DFT results

| compound | space group | system | theory | wavenumber of the lowest-lying optical phonon at the Brillouin zone centre (negative if imaginary) [cm^-1] |
|---|---|---|---|---|
| WH | P63/mmc | -4.5% biaxial strain in the (0001) plane, other dimensions held | HSE | 166.5 |